Simulation summary

AgCu₄ (I4/m) / DFT-HSE06 / volume: 13.2 A^3/atom
BaCu4P2 (R-3m) / r2SCAN+SOC / volume: 16.6 A^3/atom